{"formula": "HgPdCl6", "sg": "P-31c, no. 163", "xc": "r2SCAN+rVV10", "volume [Å³/atom]": 23.0}
{"formula": "Zn2GeMo2O8", "sg": "P6_3cm, no. 185", "xc": "HSE06", "calculated least direct gap [eV]": 3.05}